First-principles data

formula, space group, system, method, remark, result
SrLu2S2H4, I4/mmm, "uniaxial strain ∥ [100]: +1%, transverse dimensions constant", DFT (PBEsol), doubtful: the gap is so narrow that the bands may be crossed or inverted, computed min. direct gap 1.605 eV
MgTlBi, F-43m, -, HSEsol, -, computed min. direct gap 0.577 eV; orientationally averaged effective hole mass (harmonic average) 0.097 m_e
ScMoN3, Cmcm, -, hybrid DFT (HSE06), -, computed min. direct gap 1.308 eV
Ba2CaAl2As4, C2/m, -, DFT (PBEsol), -, computed min. direct gap 0.194 eV